## ordered CdI1.5Br0.5 (Pm)
MS-PBEl results
remark: doubtful: it includes the strain energy of another functional's geometry
ΔH_mix relative to CdBr2 (R-3m) and CdI2 (R-3m): 4.499 meV/atom